Computed values

Crystal	System	Method	Remark	ΔBE(Mg 2p3/2) vs. the substrate peak [eV]
bare, unpassivated (100) MgO	surface Mg atom (bonded to 5 O, and to F of the adsorbate; 0.3 Å above the adsorbate-free surface's top heavy atom) beside reacted XeF2 (split into Xe (with no bond to the surface) and 2 × F (on Mg)), coverage 0.71 per nm²	HSE06 ΔSCF on r2SCAN+rVV10 geometries	its lab check passed, but had no case like this; other products may be lower	0.82